Relaxed structures from a DFT study of interstitial H near the interface of Al2O3 on In-terminated InP(001)

They can include metastable forms and reference structures, such as a clean host or a free molecule. Learned potentials proposed many of the starting structures, and made any amorphous part.

A periodic cell (Al58H3In56O98P48, charge +1), relaxed in r2SCAN:
263
Lattice="11.8136 0 0 0 11.8136 0 0.3338 0.4991 31.6408" pbc="T T T"
In 0.452 0.196 0.035
In 11.727 6.152 0.143
In 2.75 3.26 0.195
In 9.059 3.073 0.326
In 6.168 11.749 0.385
In 3.075 9.14 0.811
In 8.996 9.14 0.806
P 4.568 4.659 1.523
P 7.474 1.67 1.709
P 1.515 7.444 1.726
P 7.356 7.421 1.68
P 1.562 1.686 1.799
P 10.379 4.686 1.754
P 10.649 10.722 1.802
P 4.635 10.616 2.023
In 5.941 3.193 3.14
In 9.028 0.229 3.238
In 0.07 3.18 3.216
In 3.144 6.062 3.168
In 0.117 9.073 3.238
In 8.874 6.1 3.256
In 6.045 8.93 3.327
In 3.016 0.292 3.352
P 4.566 1.734 4.736
P 10.423 1.736 4.744
P 1.617 4.626 4.661
P 7.424 4.598 4.71
P 10.428 7.573 4.679
P 7.54 10.515 4.683
P 4.485 7.55 4.758
P 1.59 10.523 4.751
In 0.121 6.104 6.148
In 0.086 0.212 6.192
In 6.036 0.185 6.166
In 3.051 3.175 6.209
In 8.926 3.173 6.219
In 5.993 6.086 6.22
In 3.048 9.067 6.243
In 8.991 9.058 6.198
P 1.571 1.688 7.67
P 7.472 1.669 7.686
P 4.512 4.635 7.703
P 10.441 4.652 7.654
P 1.554 7.581 7.68
P 7.481 7.595 7.662
P 10.435 10.547 7.681
P 4.543 10.556 7.675
In 11.897 3.163 9.149
In 8.97 6.131 9.142
In 3.05 0.215 9.153
In 8.956 0.202 9.167
In 5.996 3.155 9.166
In 3.034 6.115 9.165
In 6.005 9.068 9.157
In 11.892 9.061 9.162
P 4.51 1.696 10.646
P 10.433 1.682 10.642
P 1.534 4.664 10.639
P 7.486 4.658 10.615
P 4.529 7.577 10.633
P 7.472 10.543 10.644
P 1.547 10.557 10.621
P 10.424 7.591 10.66
In 6.017 0.239 12.116
In 11.888 0.193 12.144
In 3.014 3.188 12.094
In 8.962 3.192 12.092
In 6.028 6.125 12.127
In 3.007 9.047 12.06
In 8.928 9.056 12.131
In 11.89 6.12 12.165
P 4.5 10.516 13.491
P 1.53 1.739 13.583
P 7.49 1.751 13.58
P 4.52 4.641 13.572
P 10.414 4.627 13.644
P 1.542 7.639 13.629
P 10.368 10.54 13.623
P 7.496 7.577 13.661
In 3.047 12.015 14.919
In 3.077 6.149 15.023
In 5.997 9.152 15.025
In 8.942 0.284 15.089
In 5.965 3.165 15.079
In 11.79 9.035 15.129
In 11.838 3.125 15.153
In 8.947 6.058 15.171
P 1.431 10.73 16.412
P 4.654 1.445 16.456
P 1.644 4.632 16.483
P 4.587 7.604 16.526
P 7.313 10.755 16.502
P 10.43 1.617 16.698
P 7.418 4.582 16.662
P 10.49 7.437 16.735
In 2.905 9.093 17.593
In 8.845 9.119 17.617
In 3.075 2.91 17.661
In 6.324 6.436 18.022
In 8.838 2.981 18.157
In 0.513 6.065 18.235
In 0.398 0.419 18.253
O 1.426 7.879 18.445
In 6.003 0.342 18.478
O 7.282 8.127 18.64
O 1.455 2.145 18.781
O 7.709 1.448 19.172
O 4.428 3.343 19.179
H 9.559 4.059 19.307
O 2.509 10.119 19.4
O 8.552 10.273 19.421
O 3.414 6.054 19.733
O 4.237 0.697 19.796
O 5.524 10.251 19.793
O 0.597 4.785 19.924
Al 1.119 8.778 19.917
Al 7.051 9.333 19.927
Al 4.598 4.851 20.026
O 11.264 9.431 20.029
O 6.102 5.82 20.065
Al 1.03 3.076 20.209
O 11.487 11.895 20.152
Al 3.852 10.841 20.329
Al 10.034 10.782 20.336
Al 4.289 2.273 20.757
O 11.851 7.245 20.815
Al 7.911 1.468 20.969
O 11.321 2.626 20.966
O 6.202 2.185 21.214
O 2.503 3.029 21.214
Al 3.09 6.833 21.227
O 2.319 8.368 21.205
O 9.474 0.57 21.343
Al 0.359 5.681 21.446
O 7.092 8.294 21.412
O 4.717 4.025 21.599
Al 6.172 6.744 21.639
Al 10.884 8.535 21.626
O 8.435 3.156 21.745
Al 11.291 0.967 21.827
O 9.482 9.807 21.757
Al 10.191 3.423 22.128
Al 6.649 3.749 22.107
O 3.164 10.694 22.051
O 7.225 11.926 22.082
O 2.048 5.692 22.16
O 4.516 6.926 22.262
O 4.181 1.254 22.362
O 10.81 5.065 22.443
O 1.176 0.967 22.54
Al 2.935 4.135 22.595
Al 5.862 1.031 22.732
O 6.819 5.469 22.707
O 9.773 7.541 22.651
Al 8.355 8.672 22.706
O 0.321 9.251 22.724
Al 2.161 9.298 22.708
Al 8.903 11.474 22.939
Al 2.774 0.369 23
O 10.925 2.341 23.347
O 10.757 11.612 23.33
O 6.29 2.778 23.673
O 1.527 3.789 23.826
Al 10.12 6.24 23.8
O 4.106 4.731 23.855
O 2.865 8.147 23.928
O 8.412 10.051 23.929
O 8.695 1.177 24.007
Al 0.97 2.098 23.957
O 7.523 7.758 24.024
Al 3.828 6.555 24.109
Al 11.759 10.393 24.053
O 1.782 10.431 24.316
O 6.051 0.449 24.519
O 2.706 1.321 24.517
Al 7.075 6.124 24.459
O 8.832 5.289 24.559
O 11.721 6.491 24.592
Al 7.264 1.695 24.778
Al 5.282 3.861 24.784
Al 10.221 1.539 24.925
Al 1.063 5.151 24.957
O 5.294 6.981 24.997
Al 8.143 8.937 25.276
Al 2.323 9.063 25.344
O 11.984 1.375 25.352
O 6.678 4.679 25.449
O 2.595 5.912 25.427
O 10.963 9.674 25.447
O 9.541 7.588 25.565
O 6.264 9.613 25.636
O 10.041 3.159 25.795
Al 8.454 4.063 25.859
Al 11.336 7.866 25.87
Al 5.934 11.289 25.994
Al 3.525 1.451 26.058
O 4.552 2.956 26.068
Al 5.202 8.317 26.136
O 7.657 2.43 26.283
O 9.573 12.2 26.324
O 0.64 4.474 26.52
O 1.147 8.439 26.461
O 3.571 8.856 26.562
O 4.453 11.898 26.706
O 8.571 9.602 26.909
Al 10.201 10.553 26.915
Al 0.587 1.11 27.011
O 7.474 6.876 26.951
Al 2.829 5.306 27.12
Al 9.256 6.622 27.148
Al 11.001 3.694 27.244
O 2.248 1.558 27.28
O 4.601 5.617 27.341
O 11.035 6.76 27.278
O 11.902 11.306 27.314
O 6.806 11.997 27.408
Al 8.365 1.13 27.476
O 9.111 4.791 27.468
Al 4.899 3.819 27.753
O 5.777 8.187 27.812
Al 2.364 8.291 27.901
O 11.307 2.071 28.009
Al 6.107 6.249 28.042
O 1.956 6.512 28.036
Al 7.676 8.532 28.045
O 3.071 3.898 28.187
O 6.52 4.491 28.38
Al 0.328 6.017 28.387
Al 5.284 0.602 28.487
O 4.863 2.279 28.549
O 10.763 9.497 28.532
O 8.783 2.427 28.774
O 8.981 7.497 28.766
Al 3.002 2.138 28.856
Al 8.142 4.065 28.907
O 11.504 4.458 28.88
O 1.884 9.788 28.885
Al 12.09 10.574 28.874
O 9.1 11.843 28.858
O 3.633 7.85 29.204
O 3.629 12.169 29.249
H 3.581 6.893 29.276
Al 10.329 1.345 29.376
O 7.06 9.493 29.407
Al 5.357 8.546 29.55
Al 10.422 8.116 29.57
Al 7.746 11.086 29.746
O 6.06 6.875 29.835
O 11.832 7.05 29.764
Al 3.066 10.697 29.896
O 6.345 12.168 29.939
O 11.577 11.881 29.956
O 1.687 2.264 30.073
Al 0.451 3.518 30.17
O 4.465 9.761 30.517
O 8.21 4.688 30.596
H 4.225 3.137 30.682
O 10.822 2.52 30.762
O 1.262 4.733 31.195
O 10.4 8.346 31.297
O 2.173 10.957 31.381
O 8.165 11.059 31.456
In 6.817 6.076 31.584

A periodic cell (Al58H3In56O98P48, net moment 1 μB), relaxed in r2SCAN:
263
Lattice="11.8136 0 0 0 11.8136 0 0.3338 0.4991 31.6408" pbc="T T T"
In 0.428 0.205 0.047
In 8.968 3.122 0.16
In 11.543 6.275 0.204
In 2.749 3.423 0.291
In 6.125 11.777 0.295
In 8.917 9.257 0.932
In 2.968 9.162 0.961
P 4.485 4.923 1.511
P 7.363 1.782 1.629
P 10.246 4.699 1.728
P 1.498 1.776 1.8
P 1.366 7.497 1.82
P 7.24 7.606 1.782
P 10.615 10.842 1.862
P 4.581 10.713 2
In 5.84 3.361 3.029
In 8.92 0.367 3.193
In 11.801 3.257 3.196
In 3.028 6.115 3.218
In 8.779 6.202 3.221
In 2.969 0.403 3.334
In 11.847 9.173 3.3
In 5.993 9.089 3.404
P 10.339 1.825 4.744
P 4.526 1.861 4.703
P 1.501 4.691 4.712
P 7.344 4.682 4.689
P 10.344 7.643 4.705
P 7.483 10.677 4.739
P 4.397 7.655 4.775
P 1.556 10.623 4.768
In 5.967 0.33 6.174
In 11.832 0.301 6.168
In 2.989 3.247 6.192
In 8.848 3.271 6.198
In 5.921 6.175 6.188
In 11.85 6.19 6.17
In 8.917 9.15 6.193
In 2.989 9.155 6.264
P 1.516 1.757 7.671
P 7.423 1.773 7.713
P 4.459 4.708 7.697
P 10.367 4.724 7.675
P 1.496 7.657 7.701
P 7.417 7.668 7.662
P 10.387 10.621 7.682
P 4.497 10.652 7.685
In 2.993 0.288 9.149
In 11.845 3.231 9.134
In 8.905 6.208 9.137
In 5.954 9.146 9.143
In 8.908 0.275 9.152
In 5.941 3.246 9.168
In 2.986 6.181 9.152
In 11.838 9.136 9.161
P 10.399 1.737 10.643
P 4.469 1.758 10.648
P 1.496 4.717 10.637
P 7.444 4.726 10.633
P 4.493 7.636 10.631
P 1.508 10.616 10.632
P 7.439 10.601 10.643
P 10.378 7.653 10.664
In 2.973 9.098 12.048
In 11.85 0.246 12.139
In 5.981 0.294 12.096
In 2.974 3.239 12.085
In 8.929 3.244 12.078
In 5.989 6.189 12.126
In 11.852 6.174 12.143
In 8.89 9.113 12.127
P 4.479 10.557 13.484
P 1.509 1.773 13.587
P 7.471 1.787 13.571
P 4.496 4.68 13.568
P 10.395 4.667 13.636
P 1.516 7.677 13.62
P 10.343 10.581 13.631
P 7.474 7.621 13.671
In 3.027 12.044 14.913
In 3.048 6.182 15.001
In 5.974 9.196 15.016
In 8.92 0.327 15.082
In 5.948 3.197 15.056
In 11.822 3.165 15.136
In 11.773 9.066 15.116
In 8.93 6.085 15.159
P 4.668 1.452 16.439
P 1.425 10.74 16.418
P 1.646 4.646 16.476
P 4.564 7.634 16.502
P 7.318 10.77 16.509
P 7.411 4.592 16.649
P 10.418 1.658 16.688
P 10.495 7.445 16.727
In 3.085 2.913 17.628
In 2.883 9.092 17.596
In 8.853 9.122 17.6
In 6.305 6.461 17.963
In 0.369 0.44 18.216
In 8.829 2.998 18.161
In 0.509 6.058 18.23
In 6.02 0.327 18.461
O 1.438 7.856 18.469
O 7.285 8.133 18.613
O 1.487 2.123 18.761
O 7.762 1.399 19.164
O 4.444 3.315 19.166
H 9.535 4.077 19.319
O 2.544 10.053 19.439
O 8.611 10.227 19.444
O 4.252 0.65 19.779
O 3.418 6.033 19.809
O 5.561 10.225 19.813
O 0.635 4.75 19.9
Al 7.091 9.316 19.927
Al 4.61 4.827 20.009
O 6.088 5.824 19.983
Al 1.163 8.72 19.968
O 11.31 9.385 20.094
O 11.523 11.853 20.128
Al 1.073 3.051 20.188
Al 3.888 10.789 20.337
Al 10.089 10.716 20.364
Al 4.295 2.229 20.729
O 11.884 7.197 20.825
O 11.364 2.58 20.938
Al 7.99 1.36 20.955
O 6.25 2.073 21.202
O 2.551 3.006 21.191
Al 3.168 6.814 21.323
O 2.349 8.323 21.274
O 9.547 0.471 21.379
Al 0.417 5.631 21.427
O 7.154 8.254 21.384
O 4.781 3.971 21.581
Al 6.205 6.728 21.558
O 8.493 3.041 21.71
Al 10.911 8.464 21.659
Al 11.344 0.934 21.792
O 9.521 9.754 21.82
Al 6.698 3.642 22.02
O 7.272 11.788 22.021
Al 10.24 3.361 22.123
O 3.219 10.634 22.077
O 2.077 5.658 22.175
O 4.217 1.202 22.322
O 4.624 6.937 22.309
O 10.881 4.994 22.413
O 1.217 0.886 22.514
O 6.976 5.376 22.451
Al 5.894 0.884 22.641
Al 2.996 4.132 22.572
O 9.771 7.434 22.634
Al 8.359 8.569 22.738
O 0.343 9.171 22.766
Al 2.197 9.256 22.773
Al 8.919 11.317 22.961
Al 2.823 12.129 22.982
O 10.986 2.239 23.317
O 10.751 11.54 23.481
O 6.353 2.866 23.656
O 1.608 3.691 23.758
Al 10.199 6.161 23.804
Al 1.047 2.008 23.948
O 4.129 4.801 23.855
O 8.727 1.072 23.956
O 7.408 7.576 23.981
O 2.943 8.162 24.018
O 8.357 9.892 23.965
Al 7.412 5.851 24.095
Al 11.767 10.277 24.115
O 8.936 4.936 24.317
O 1.778 10.393 24.344
O 6.091 0.482 24.425
Al 3.856 6.605 24.397
O 2.785 1.263 24.491
O 11.799 6.344 24.555
Al 7.325 1.726 24.664
Al 5.247 3.823 24.741
Al 10.339 1.251 24.826
Al 1.177 5.054 24.868
O 0.288 1.183 25.305
O 6.484 4.963 25.301
O 9.535 7.266 25.375
Al 7.925 8.785 25.356
Al 2.34 9.083 25.425
O 10.957 9.463 25.434
O 2.579 5.894 25.469
O 5.066 7.128 25.612
O 6.223 9.641 25.561
O 10.4 3.057 25.804
Al 8.895 3.903 25.796
Al 11.367 7.697 25.831
Al 6.045 11.332 25.916
Al 3.589 1.373 26.049
O 7.842 2.509 26.085
O 4.587 2.892 26.051
O 9.66 12.067 26.272
O 1 4.23 26.425
O 1.163 8.296 26.427
Al 5.168 8.642 26.53
O 3.475 9.058 26.744
O 4.546 11.832 26.662
Al 6.005 5.88 26.791
O 7.295 7.126 26.94
O 8.615 9.365 26.897
Al 10.174 10.334 26.919
Al 0.686 0.857 26.965
Al 9.189 6.656 27.106
Al 11.419 3.483 27.211
O 8.946 4.883 27.235
Al 2.567 5.073 27.171
O 11.002 6.63 27.199
O 2.318 1.377 27.268
O 4.378 5.415 27.348
O 11.973 11.081 27.282
O 6.904 12.109 27.256
Al 8.493 1.114 27.396
Al 4.799 3.698 27.842
Al 2.276 8.15 27.918
O 11.508 1.899 27.984
O 6.466 4.42 27.984
O 1.781 6.387 28.092
O 5.862 9.051 28.134
O 2.999 3.697 28.279
Al 5.335 12.251 28.441
O 8.9 2.487 28.531
Al 11.943 6.092 28.548
Al 7.556 8.283 28.483
O 10.725 9.395 28.517
O 4.877 2.126 28.599
Al 8.084 4.069 28.635
H 3.922 6.629 28.649
O 11.614 4.371 28.772
O 8.978 7.188 28.778
O 9.194 11.923 28.819
Al 2.999 1.946 28.907
O 3.723 7.539 28.944
Al 12.05 10.432 28.906
O 1.816 9.574 29.009
O 3.657 11.978 29.232
Al 10.439 1.329 29.337
Al 5.1 8.405 29.61
Al 10.02 8.278 29.722
O 8.298 9.358 29.712
Al 8.056 11.056 29.847
O 6.404 11.79 29.831
O 11.519 7.096 29.852
O 6.422 7.332 29.867
O 11.599 11.796 29.947
Al 2.988 10.576 29.953
O 1.679 2.15 30.107
Al 0.518 3.493 30.179
O 8.213 4.589 30.311
O 4.247 9.514 30.631
O 10.839 2.519 30.701
H 4.183 3.136 30.812
O 1.224 4.759 31.182
O 2.14 10.966 31.427
In 7.044 6.168 31.476
O 10.34 8.433 31.461
O 8.307 11.357 31.564

A periodic cell (Al58H3In56O98P48, net moment 1 μB), relaxed in r2SCAN:
263
Lattice="11.8136 0 0 0 11.8136 0 0.3338 0.4991 31.6408" pbc="T T T"
In 0.539 0.136 0.064
In 8.997 2.989 0.112
O 7.875 10.8 0.112
In 11.638 6.049 0.194
In 6.047 0.01 0.421
In 2.823 3.382 0.402
In 2.934 9.045 1.024
In 8.834 9.175 1.02
P 4.463 5 1.524
P 7.354 1.809 1.656
P 10.185 4.638 1.73
P 1.47 1.745 1.834
P 10.609 10.753 1.794
P 1.286 7.417 1.856
P 7.141 7.594 1.958
P 4.495 10.67 2.046
In 5.799 3.421 3.022
In 8.919 0.323 3.156
In 11.756 3.222 3.232
In 2.974 6.037 3.257
In 8.766 6.173 3.303
In 11.814 9.138 3.324
In 2.93 0.38 3.388
In 5.893 9.134 3.538
P 10.302 1.77 4.748
P 4.515 1.862 4.696
P 7.314 4.656 4.728
P 10.324 7.628 4.747
P 1.449 4.648 4.754
P 4.317 7.617 4.817
P 1.511 10.593 4.792
P 7.473 10.695 4.761
In 5.944 0.345 6.195
In 11.799 0.275 6.199
In 2.972 3.218 6.213
In 8.82 3.228 6.215
In 5.886 6.166 6.215
In 11.824 6.167 6.215
In 8.882 9.142 6.22
In 2.941 9.136 6.306
P 1.49 1.734 7.681
P 7.395 1.763 7.742
P 4.43 4.692 7.711
P 10.329 4.695 7.683
P 1.458 7.642 7.734
P 7.383 7.659 7.673
P 4.47 10.646 7.683
P 10.354 10.606 7.704
In 11.822 3.216 9.146
In 8.872 6.192 9.147
In 2.968 0.273 9.164
In 8.883 0.265 9.176
In 5.914 3.243 9.191
In 2.964 6.169 9.171
In 5.922 9.142 9.154
In 11.806 9.129 9.188
P 4.44 1.751 10.649
P 1.47 4.707 10.636
P 7.412 4.724 10.646
P 4.467 7.63 10.635
P 1.478 10.613 10.643
P 7.41 10.591 10.646
P 10.375 1.731 10.65
P 10.352 7.634 10.662
In 5.957 0.292 12.096
In 2.953 3.239 12.089
In 8.91 3.247 12.086
In 5.957 6.187 12.144
In 11.829 6.163 12.148
In 2.942 9.087 12.055
In 8.875 9.106 12.12
In 11.83 0.255 12.158
P 4.446 10.562 13.465
P 1.478 1.803 13.59
P 7.444 1.79 13.559
P 4.458 4.68 13.575
P 10.378 4.664 13.636
P 1.496 7.658 13.617
P 10.324 10.573 13.619
P 7.475 7.61 13.652
In 3.017 0.267 14.89
In 2.981 6.14 15.037
In 5.968 9.195 14.958
In 8.897 0.326 15.059
In 5.923 3.198 15.053
In 11.749 9.046 15.107
In 11.823 3.212 15.171
In 8.934 6.093 15.168
P 4.629 1.481 16.429
P 4.6 7.598 16.426
P 1.404 10.749 16.354
P 7.27 10.781 16.46
P 7.412 4.581 16.629
P 1.554 4.713 16.584
P 10.393 1.664 16.656
P 10.485 7.459 16.734
In 2.964 9.132 17.428
In 8.809 9.129 17.519
In 3.036 2.943 17.628
In 6.308 6.443 17.941
In 0.321 0.431 18.156
In 8.828 3.005 18.159
O 1.497 7.95 18.349
In 6.036 0.353 18.431
In 0.464 6.17 18.446
O 7.291 8.112 18.585
O 1.503 2.024 18.758
O 7.773 1.399 19.127
O 4.428 3.3 19.134
H 9.583 4.077 19.29
O 2.666 10.147 19.298
O 8.612 10.236 19.348
O 4.305 0.665 19.74
O 3.349 5.968 19.653
Al 1.311 8.995 19.735
O 5.617 10.232 19.805
O 0.678 4.585 19.891
O 6.05 5.812 19.946
Al 7.125 9.292 19.905
Al 4.577 4.806 19.974
O 11.415 9.332 19.981
O 11.534 11.776 20.085
Al 1.096 2.907 20.213
Al 10.093 10.646 20.303
Al 3.967 10.828 20.308
O 11.712 6.934 20.614
Al 4.351 2.216 20.716
Al 7.943 1.402 20.933
O 11.386 2.454 20.986
O 6.226 2.158 21.104
Al 3.056 6.783 21.128
O 2.252 8.31 21.088
O 2.567 2.913 21.205
O 9.511 0.438 21.316
Al 0.415 5.479 21.378
O 7.136 8.219 21.368
Al 6.169 6.701 21.512
Al 10.954 8.329 21.484
O 4.723 3.998 21.565
O 9.553 9.54 21.593
O 8.505 3.043 21.686
Al 11.357 0.783 21.776
O 3.173 10.621 21.982
Al 10.234 3.242 22.116
Al 6.666 3.658 22.098
O 2.079 5.625 22.124
O 4.508 6.879 22.126
O 7.278 11.933 22.111
O 4.241 1.16 22.319
O 10.9 4.871 22.391
O 1.223 0.881 22.53
O 6.881 5.424 22.529
Al 3.033 4.049 22.565
O 9.848 7.376 22.617
Al 2.152 9.228 22.62
Al 8.45 8.552 22.651
O 0.33 9.036 22.669
Al 5.919 1.049 22.77
Al 8.934 11.494 22.976
Al 2.836 12.109 22.977
O 10.829 11.445 23.195
O 10.95 2.28 23.428
O 6.447 2.659 23.551
Al 10.211 6.007 23.632
O 1.585 3.695 23.751
O 2.876 8.079 23.79
O 8.52 9.967 23.834
Al 1.005 2.01 23.937
O 4.116 4.707 23.861
Al 3.797 6.527 23.969
O 7.599 7.687 24.005
Al 11.759 10.204 23.966
O 8.79 1.089 24.122
Al 7.168 6.005 24.224
O 1.773 10.304 24.239
O 8.885 5.17 24.4
O 6.103 0.405 24.549
O 2.764 1.191 24.53
O 11.675 6.33 24.609
Al 7.284 1.707 24.755
O 5.31 6.847 24.818
Al 1.145 5.072 24.855
Al 10.257 1.616 25.071
Al 5.019 4.427 25.339
Al 2.39 8.945 25.257
Al 8.175 8.937 25.253
O 12.041 1.387 25.391
O 6.739 4.731 25.387
O 2.576 5.93 25.374
O 10.982 9.539 25.399
O 6.359 9.549 25.575
O 9.431 7.564 25.744
Al 8.487 4.097 25.834
Al 11.352 7.743 25.878
Al 3.662 1.333 26.049
O 10.187 3.299 25.951
Al 5.404 8.151 26.014
Al 6.057 11.227 26.022
O 4.612 2.877 26.12
O 7.792 2.468 26.195
O 1.011 4.253 26.44
O 1.234 8.291 26.39
O 3.725 8.692 26.382
O 9.715 0.436 26.456
O 4.544 11.76 26.73
O 4.485 5.256 26.942
O 8.592 9.71 26.854
Al 10.27 10.509 26.857
Al 0.741 0.958 26.98
Al 2.586 5.047 27.127
Al 11.38 3.585 27.243
Al 9.312 6.627 27.223
O 6.54 7.418 27.233
O 12.059 11.149 27.219
O 2.383 1.407 27.303
O 11.078 6.568 27.256
O 8.647 5.028 27.355
O 6.92 12.042 27.38
Al 8.412 1.24 27.547
Al 2.598 8.038 27.755
Al 4.813 3.592 27.876
O 11.53 1.981 28.025
Al 5.523 6.243 28.13
O 1.916 6.391 28.112
Al 7.651 8.897 28.188
O 3.076 3.764 28.346
O 10.815 9.402 28.41
Al 5.378 12.132 28.523
O 4.887 2.039 28.629
O 6.179 4.611 28.604
Al 12.076 6.161 28.619
O 4.176 7.432 28.576
O 6.056 9.609 28.596
O 8.541 2.617 28.675
O 8.786 7.447 28.654
Al 0.431 10.333 28.746
Al 7.935 4.211 28.808
O 11.675 4.438 28.826
O 2.022 9.485 28.842
Al 3.064 1.894 28.945
O 9.236 12.102 29.019
O 3.686 11.909 29.328
Al 10.691 1.185 29.403
Al 9.974 8.399 29.638
Al 5.151 8.521 29.569
O 8.462 9.571 29.666
O 11.546 7.207 29.888
O 11.822 11.668 29.875
Al 3.02 10.477 29.984
Al 8.063 11.222 30
O 6.445 11.987 29.995
O 1.729 2.121 30.117
O 6.128 7.048 30.098
Al 0.583 3.468 30.169
O 8.542 4.83 30.348
O 10.935 2.441 30.709
O 4.157 9.326 30.714
H 5.609 6.546 30.758
H 4.204 2.982 30.949
O 1.276 4.736 31.189
In 8.098 6.645 31.434
O 9.808 8.087 31.397
O 2.113 10.81 31.436
